First-principles data

PBEsol+DMFT at 600 K, paramagnetic gives LaAcTi2O6 (space group Imm2) (double counting: following, kelvin: 600) a paramagnet's gap by DMFT of 0.0 eV, a mass enhancement by DMFT of 2.1, an electronic heat capacity coefficient γ by DMFT, per formula unit of 26.2 mJ/(mol K²), a paramagnet's largest lasting local moment along one axis by DMFT of 0.5 μB and a largest instantaneous local moment along one axis by DMFT of 1.35 μB. r²SCAN+rVV10 predicts that nickel monotelluride (space group R-3m) has an energy of formation of -0.18 eV per atom. Measurements on NiTe (P63/mmc) find a formation enthalpy of -38 kJ/mol (298 K). HSE06 gives CaGeBr4 (space group R-3m) a theoretical least direct gap of 3.34 eV. r2SCAN gives LiH5TeO6 (space group P1) an energy of formation of -1.18 eV per atom. HSE06 predicts that Cs3Cu3Sb2 (space group R-3m) has a volume of 35.9 Å³ per atom. r²SCAN+U gives Fe3O2(BO3) (space group P2/m) a theoretical least direct gap of 0.72 eV. r2SCAN gives Tc2MnAs (space group Fm-3m) a volume of 13.5 Å³ per atom. optB86b-vdW predicts that antimony(V) chloride (space group P6_3/mmc) has a net moment of 0.00 μB per atom.